Within r²SCAN, Zr₈P₇ (space group Fm3̄m, #225) is found to have a hyperbolic window width ΔE of 0.00 eV, a C* value in CIELAB colour space of 15, a CIE 1976 lightness (L*) of 75, a CIELAB a* of 4, a b* (yellowness/blueness) of 14 and a plasma energy (minimum over polarisation directions) of 3.91 eV.